First-principles data

| compound | system | functional | remark | net Ru GPC at 200 °C [atoms/nm²] |
|---|---|---|---|---|
| thermal ALD of Ru on Ru(0001) from Ru(Me-amd)2(CO)2, then CH3CH2I, then H2 | doses: 10 Pa for 2 s then 100 Pa for 10 s then 100 Pa for 10 s, with 5 s purges, Me-amd: N,N'-dimethylacetamidinate | a mean-field microkinetic model on r²SCAN+rVV10//rev-vdW-DF2 (worse than guessing on published processes) | this model missed its lab check; the model has no sink for the precursor's carbon, so any that stays limits growth; no growth of Ru, with solid C favoured; that may be false, as this functional puts deposition too far uphill; not yet steady | 0.13 |